HSE06 hybrid DFT predicts that a copper interstitial defect in stibnite antimony trisulfide [No. 62] (remark: a lower state may be missing; less sure for a partly filled d or f shell; a charge may not be stable; this method missed its lab check) has a (3+/1+) charge transition level above the VBM of 0.04 eV, a (3+/1+) charge transition level below the CBM of 1.80 eV, a (1-/3-) charge transition level above the VBM of 1.61 eV and a (1-/3-) charge transition level below the CBM of 0.23 eV.

HSE06 hybrid DFT gives an aluminum-on-tin substitution complexed with a tantalum-on-tin substitution in cassiterite (tin dioxide) (energetically preferred configuration in each charge state) (remark: not checked against measurements) a (1+/0) charge transition level above the VBM of 0.39 eV, a pressure coefficient of ε(+1/0) − EV of -7 meV/GPa and a pressure coefficient of EC − ε(+1/0) of 62 meV/GPa.

DD-RSH-CAM gives a germanium-on-selenium substitution in tetragonal ZnMgSe₂ [No. 115] (ordered alloy) a (1-/2-) charge transition level above the VBM of 3.45 eV and a (1-/2-) charge transition level below the CBM of 0.30 eV.

HISS predicts that Au on Zr's site in monoclinic ZrO2 [P21/c] (net spin 1 μB at charge -2 and 0 μB at charge -3, in a metastable form at charge -3) (remark: this method missed its lab check) has a (2-/3-) charge transition level above the VBM of 4.36 eV and a (2-/3-) charge transition level below the CBM of 1.77 eV.

r2SCAN with HSE06 band edges gives a gold interstitial defect in orthorhombic ZnMgO₂ [No. 26] (ordered alloy) (remark: a lower state may be missing; spin-orbit coupling matters here, and is left out; less sure for a partly filled d or f shell; an unsure finite-size correction; the host's gap may be too narrow) a (2+/1+) charge transition level above the VBM of 0.48 eV and a (2+/1+) charge transition level below the CBM of 3.38 eV.

dielectric-dependent range-separated hybrid r2SCAN gives Nb on Mo's site in free-standing monolayer 2H-MoS2 (remark: a charge is only barely stable; such values missed their lab check) a (1+/0) charge transition level above the VBM of 0.13 eV, a (1+/0) charge transition level below the CBM of 2.62 eV and a Fermi-level position of the +1/0 charge-state transition, with the vacuum level as zero of -6.53 eV.

HISS gives Sn on Al's site in rhombohedral LaAlO3 [R-3c] (net spin 1 μB at charge 0 and 0 μB at charge -1) (remark: one charge is never the lowest (negative U); this method missed its lab check) a (0/1-) charge transition level above the VBM of 5.43 eV and a (0/1-) charge transition level below the CBM of 0.73 eV.

DD-RSH-CAM predicts that a nickel-on-aluminum substitution in tetragonal Al₂SbAs [No. 115] (ordered alloy) (remark: spin-orbit coupling matters here, and is left out; may be too deep; less sure for a partly filled d or f shell; this method missed its lab check) has a (0/1-) charge transition level above the VBM of 0.33 eV and a (0/1-) charge transition level below the CBM of 1.09 eV.

DD-RSH-CAM predicts that a barium-on-gallium substitution in cubic AlGa₃P₄ [No. 215] (ordered alloy) (remark: this method missed its lab check) has a (1+/0) charge transition level above the VBM of 0.43 eV, a (1+/0) charge transition level below the CBM of 1.94 eV, a (0/1-) charge transition level above the VBM of 1.09 eV and a (0/1-) charge transition level below the CBM of 1.29 eV.

HSE06 hybrid DFT gives a copper interstitial defect in cubic Al₄Sb₃As [No. 215] (ordered alloy) (remark: a lower state may be missing; spin-orbit coupling matters here, and is left out; less sure for a partly filled d or f shell; this method missed its lab check) a (1+/0) charge transition level above the VBM of 1.26 eV and a (1+/0) charge transition level below the CBM of 0.17 eV.

r2SCAN with HSE06 band edges predicts that a manganese-on-zirconium substitution in orthorhombic lead zirconate [No. 55] (remark: not converged with the cell's size; less sure for a partly filled d or f shell; the carriers may be the host's own; a charge may not be stable; the host's gap is unsure; this method missed its lab check) has a (3+/0) charge transition level above the VBM of 0.37 eV and a (3+/0) charge transition level below the CBM of 3.48 eV.

DD-PBE0 on r2SCAN geometries predicts that an additional gold atom in the amorphous La₂O₃ matrix (average of the lowest-energy sites of the cells) (remark: not checked against measurements; a learned potential made the glass; a charge between them is left out, as it didn't stay on the guest) has a (3+/1+) charge transition level above the VBM of 1.53 eV.

HSE06 hybrid DFT gives a tantalum-on-gallium substitution in monoclinic gallium oxide (Ga site surrounded by 6 O atoms averaging 2.00 Å away, m_tot(q = +2) = 0 μB, m_tot(q = +1) = 1 μB) a (2+/1+) charge transition level above the VBM of 3.86 eV and a (2+/1+) charge transition level below the CBM of 0.35 eV.

DD-r2SCAN gives a gallium-on-aluminum substitution complexed with a nitrogen self-interstitial in aluminum nitride (energetically preferred configuration in each charge state) (remark: not checked against measurements) a (3+/2+) charge transition level above the VBM of 0.51 eV, a pressure coefficient of ε(+3/+2) − EV of -14 meV/GPa and a pressure coefficient of EC − ε(+3/+2) of 58 meV/GPa.

r2SCAN meta-GGA predicts that substitutional germanium complexed with substitutional platinum in silicon (spin-polarized, total moment 1 μB at charge state +1 and 0 μB at charge state 0) (remark: the spin is unsure; the pair isn't bound at some charges; this method missed its lab check) has a (1+/0) charge transition level above the VBM of 0.25 eV and a (1+/0) charge transition level below the CBM of 0.52 eV.

r2SCAN meta-GGA predicts that a barium-on-hafnium substitution complexed with an oxygen vacancy in m-hafnium oxide (energetically preferred configuration in each charge state) (remark: not checked against measurements) has a (1-/2-) charge transition level above the VBM of 4.42 eV, a pressure coefficient of ε(-1/-2) − EV of 18 meV/GPa and a pressure coefficient of EC − ε(-1/-2) of -13 meV/GPa.